r2SCAN run on orthorhombic ZnV2O6 (space group Cmce) finished: net magnetization = 0.00 Bohr magnetons per atom
the study of a defect in DD-RSH-CAM (with r²SCAN's lattice and size correction) run on chalcopyrite CuAlS2 (space group I-42d), Ni dopant on a Cu site finished: DD-RSH-CAM donor ionization energy = 1.79 eV
HSE06 run on tetragonal Ba3BiO5 (space group P4/m) finished: calculated band gap = 0.30 eV
learned potential, on a structure that it relaxed and DFT didn't run on millerite (NiS) (space group R3m), (10-10) surface, slab: large finished: hydrogen adsorption energy predicted by a machine-learning interatomic potential on a structure optimised by the potential rather than by DFT = -0.55 eV, sulfur adsorption energy predicted by a machine-learning interatomic potential on a structure optimised by the potential rather than by DFT = 0.23 eV, ΔΔE_ads(H − S) with both relaxation and energies from a machine-learning interatomic potential and no DFT relaxation = -0.77 eV
r2SCAN run on monoclinic TiV5C6 (space group C2/m) finished: calculated band gap = 0.00 eV
r2SCAN run on (120)-oriented orthorhombic Si2ON2 surface (space group Pbcn) finished: γ_surf = 2.18 J m⁻²
r2SCAN run on orthorhombic Zr3In (space group Pmma) finished: incompressibility = 98 GPa
HSE06 run on NaSbO2(OH)2 (space group C2/m) finished: calculated min. direct gap = 4.70 eV
r²SCAN+rVV10 run on (011)-oriented monoclinic ZnTiN2 surface (space group Pm) (remark: may be polar) finished: γ_surf = 1.97 J m⁻²
r2SCAN run on monoclinic BiRe2O6 (space group C2/c) finished: D_calc = 10.26 g/cm3, formation energy with respect to competing phases = -12 meV per atom, atomization energy per atom = 5.44 eV per atom, density of states at the Fermi level = 0.25 per eV per atom
r2SCAN run on ScAlO3 perovskite finished: formation energy from the elements = -3.57 eV per atom
PET-MAD run on (100)-oriented orthorhombic ScSn3 surface (space group Cmcm) finished: E_ads(NH3, molecular) (MLIP energies and geometries) = -1.32 eV